Simulation summary

Task: estimate the r²SCAN+rVV10 result for the Mo(110)/wz-Al0.67Sc0.33N(0001)/Mo(110) heterostructure under short-circuit conditions (8 cation planes thick, ordered alloy with zigzag chains of the rarer cation, bcc Mo strained to fit the film, single domain, with Ga in place of all the outermost cations at its top interface, polarized away from the top interface) (remark: not checked against measurements; an interface reacted).
Answer: out-of-plane zero-field polarization of the structure at the film center, relative to the layered hexagonal phase 112.1 μC/cm2, electric flux density D at mid-thickness of the film 114.6 μC/cm2 and perpendicular strain ε⊥ at the centre of the film, measured from bulk with the same in-plane lattice 0.6 %